First-principles data

Fe on Si's site in coesite (SiO2) in C2/c (site 8f at 0.22 0.41 0.46) was studied in r2SCAN with HSE06 band edges, where its unpaired-spin count for q = +1 equals 3, its unpaired-spin count for q = 0 equals 4, its unpaired-spin count for q = -1 equals 5 and its unpaired-spin count for q = -2 equals 4.